First-principles data

r2SCAN predicts that the silver gold indium oxide AgAuIn₂O₄ (space group P-6m2) has an elastic constant (C11) of 183 GPa, an elastic constant (C12) of 78.1 GPa, an elastic constant (C13) of 99.4 GPa, an elastic constant (C33) of 335 GPa and an elastic constant (C44) of 12.1 GPa. r²SCAN+rVV10 predicts that C₁₅H₁₃N₃ (space group P-1) has an elastic constant (C45) of 1.6 GPa, an elastic constant (C46) of 1.6 GPa and an elastic constant (C56) of 0.2 GPa. r²SCAN+U gives CdV₂(P₂O₇)₂ (space group P-1) an elastic constant (C24) of -16.8 GPa, an elastic constant (C25) of -42.8 GPa, an elastic constant (C26) of -3.4 GPa, an elastic constant (C34) of -3.6 GPa, an elastic constant (C35) of -14.1 GPa and an elastic constant (C36) of 13.1 GPa. r2SCAN predicts that gadolinium titanate (Gd₂Ti₂O₇) (space group C2/m) has an elastic constant (C11) of 167 GPa, an elastic constant (C12) of 107 GPa, an elastic constant (C13) of 106 GPa, an elastic constant (C22) of 146 GPa, an elastic constant (C23) of 96.5 GPa and an elastic constant (C33) of 167 GPa.